First-principles data

crystal  case  functional  result
an isolated pair of neutral F and Ga atoms  lowest electronic state found  scalar-relativistic r2SCAN  highest occupied molecular orbital energy at a separation of 0.45 Å -3.43 eV; highest occupied molecular orbital energy at a separation of 0.5 Å -3.20 eV; highest occupied molecular orbital energy at a separation of 0.6 Å -2.82 eV; highest occupied molecular orbital energy at a separation of 0.7 Å -3.04 eV; highest occupied molecular orbital energy at a separation of 0.8 Å -2.68 eV; highest occupied molecular orbital energy at a separation of 0.9 Å -3.40 eV
silicon–rhenium neutral-atom pair in isolation  energetically lowest electronic state obtained  scalar-relativistic r2SCAN  highest occupied molecular orbital energy at a separation of 1.2 Å -4.11 eV; highest occupied molecular orbital energy at a separation of 1.3 Å -4.31 eV; highest occupied molecular orbital energy at a separation of 1.4 Å -4.23 eV; highest occupied molecular orbital energy at a separation of 1.5 Å -4.18 eV; highest occupied molecular orbital energy at a separation of 1.6 Å -4.59 eV; highest occupied molecular orbital energy at a separation of 1.8 Å -5.06 eV
silicon–chlorine neutral-atom pair in isolation  energetically lowest electronic state obtained  scalar-relativistic r2SCAN  highest occupied molecular orbital energy at a separation of 1.5 Å -3.15 eV; highest occupied molecular orbital energy at a separation of 1.6 Å -3.38 eV; highest occupied molecular orbital energy at a separation of 1.8 Å -3.85 eV
neon–rhenium neutral-atom pair in isolation  energetically lowest electronic state obtained  scalar-relativistic r2SCAN  highest occupied molecular orbital energy at a separation of 1.2 Å -3.69 eV; highest occupied molecular orbital energy at a separation of 1.3 Å -3.70 eV; highest occupied molecular orbital energy at a separation of 1.4 Å -3.54 eV; highest occupied molecular orbital energy at a separation of 1.5 Å -3.47 eV; highest occupied molecular orbital energy at a separation of 1.6 Å -3.46 eV; highest occupied molecular orbital energy at a separation of 1.8 Å -4.40 eV
neon–palladium neutral-atom pair in isolation  energetically lowest electronic state obtained  scalar-relativistic r2SCAN  highest occupied molecular orbital energy at a separation of 0.5 Å -5.98 eV; highest occupied molecular orbital energy at a separation of 0.6 Å -6.07 eV; highest occupied molecular orbital energy at a separation of 0.7 Å -5.77 eV; highest occupied molecular orbital energy at a separation of 0.8 Å -5.30 eV; highest occupied molecular orbital energy at a separation of 0.9 Å -4.98 eV; highest occupied molecular orbital energy at a separation of 1 Å -4.99 eV
carbon–lanthanum neutral-atom pair in isolation  energetically lowest electronic state obtained  scalar-relativistic r2SCAN  highest occupied molecular orbital energy at a separation of 1 Å -2.63 eV; highest occupied molecular orbital energy at a separation of 1.1 Å -2.62 eV; highest occupied molecular orbital energy at a separation of 1.2 Å -2.65 eV; highest occupied molecular orbital energy at a separation of 1.3 Å -3.16 eV; highest occupied molecular orbital energy at a separation of 1.4 Å -3.38 eV; highest occupied molecular orbital energy at a separation of 1.5 Å -3.43 eV
an isolated pair of neutral As and I atoms  lowest electronic state found  scalar-relativistic r2SCAN  highest occupied molecular orbital energy at a separation of 1.3 Å -3.77 eV; highest occupied molecular orbital energy at a separation of 1.4 Å -3.89 eV; highest occupied molecular orbital energy at a separation of 1.5 Å -4.02 eV; highest occupied molecular orbital energy at a separation of 1.6 Å -4.17 eV; highest occupied molecular orbital energy at a separation of 1.8 Å -4.51 eV; highest occupied molecular orbital energy at a separation of 2 Å -4.88 eV
an isolated pair of neutral He and Mg atoms  lowest electronic state found  scalar-relativistic r2SCAN  highest occupied molecular orbital energy at a separation of 0.25 Å -4.31 eV; highest occupied molecular orbital energy at a separation of 0.3 Å -4.30 eV; highest occupied molecular orbital energy at a separation of 0.35 Å -4.26 eV; highest occupied molecular orbital energy at a separation of 0.4 Å -4.14 eV; highest occupied molecular orbital energy at a separation of 0.45 Å -3.90 eV; highest occupied molecular orbital energy at a separation of 0.5 Å -3.99 eV
neon–tin neutral-atom pair in isolation  energetically lowest electronic state obtained  scalar-relativistic r2SCAN  highest occupied molecular orbital energy at a separation of 1.1 Å -4.26 eV; highest occupied molecular orbital energy at a separation of 1.2 Å -4.09 eV; highest occupied molecular orbital energy at a separation of 1.3 Å -4.02 eV; highest occupied molecular orbital energy at a separation of 1.4 Å -3.99 eV; highest occupied molecular orbital energy at a separation of 1.5 Å -4.00 eV; highest occupied molecular orbital energy at a separation of 1.6 Å -4.01 eV
zirconium–tantalum neutral-atom pair in isolation  energetically lowest electronic state obtained  scalar-relativistic r2SCAN  highest occupied molecular orbital energy at a separation of 0.8 Å -5.09 eV; highest occupied molecular orbital energy at a separation of 0.9 Å -5.40 eV; highest occupied molecular orbital energy at a separation of 1 Å -4.65 eV; highest occupied molecular orbital energy at a separation of 1.1 Å -4.38 eV; highest occupied molecular orbital energy at a separation of 1.2 Å -4.27 eV; highest occupied molecular orbital energy at a separation of 1.3 Å -4.10 eV
chlorine–thallium neutral-atom pair in isolation  energetically lowest electronic state obtained  scalar-relativistic r2SCAN  highest occupied molecular orbital energy at a separation of 0.3 Å -4.06 eV; highest occupied molecular orbital energy at a separation of 0.35 Å -2.30 eV; highest occupied molecular orbital energy at a separation of 0.4 Å -3.30 eV; highest occupied molecular orbital energy at a separation of 0.45 Å -3.06 eV; highest occupied molecular orbital energy at a separation of 0.5 Å -2.38 eV; highest occupied molecular orbital energy at a separation of 0.6 Å -2.71 eV
chromium–yttrium neutral-atom pair in isolation  energetically lowest electronic state obtained  scalar-relativistic r2SCAN  highest occupied molecular orbital energy at a separation of 0.6 Å -2.86 eV; highest occupied molecular orbital energy at a separation of 0.7 Å -2.69 eV; highest occupied molecular orbital energy at a separation of 0.8 Å -2.91 eV; highest occupied molecular orbital energy at a separation of 0.9 Å -4.74 eV; highest occupied molecular orbital energy at a separation of 1 Å -4.73 eV; highest occupied molecular orbital energy at a separation of 1.1 Å -4.42 eV
an isolated pair of neutral Ga and Ag atoms  lowest electronic state found  scalar-relativistic r2SCAN  highest occupied molecular orbital energy at a separation of 0.3 Å -2.60 eV; highest occupied molecular orbital energy at a separation of 0.35 Å -6.23 eV; highest occupied molecular orbital energy at a separation of 0.4 Å -6.80 eV; highest occupied molecular orbital energy at a separation of 0.45 Å -6.22 eV; highest occupied molecular orbital energy at a separation of 0.5 Å -5.54 eV; highest occupied molecular orbital energy at a separation of 0.6 Å -4.81 eV
sulfur–iodine neutral-atom pair in isolation  energetically lowest electronic state obtained  scalar-relativistic r2SCAN  highest occupied molecular orbital energy at a separation of 1.2 Å -3.58 eV; highest occupied molecular orbital energy at a separation of 1.3 Å -3.71 eV; highest occupied molecular orbital energy at a separation of 1.4 Å -3.88 eV; highest occupied molecular orbital energy at a separation of 1.5 Å -4.08 eV; highest occupied molecular orbital energy at a separation of 1.6 Å -4.30 eV; highest occupied molecular orbital energy at a separation of 1.8 Å -4.75 eV
titanium–cobalt neutral-atom pair in isolation  energetically lowest electronic state obtained  scalar-relativistic r2SCAN  highest occupied molecular orbital energy at a separation of 0.2 Å -4.56 eV; highest occupied molecular orbital energy at a separation of 0.25 Å -4.76 eV; highest occupied molecular orbital energy at a separation of 0.3 Å -5.16 eV; highest occupied molecular orbital energy at a separation of 0.35 Å -5.63 eV; highest occupied molecular orbital energy at a separation of 0.4 Å -5.68 eV; highest occupied molecular orbital energy at a separation of 0.45 Å -4.54 eV
krypton–cadmium neutral-atom pair in isolation  energetically lowest electronic state obtained  scalar-relativistic r2SCAN  highest occupied molecular orbital energy at a separation of 0.7 Å -2.06 eV; highest occupied molecular orbital energy at a separation of 0.8 Å -2.68 eV; highest occupied molecular orbital energy at a separation of 0.9 Å -3.00 eV; highest occupied molecular orbital energy at a separation of 1 Å -3.27 eV; highest occupied molecular orbital energy at a separation of 1.1 Å -3.45 eV; highest occupied molecular orbital energy at a separation of 1.2 Å -3.54 eV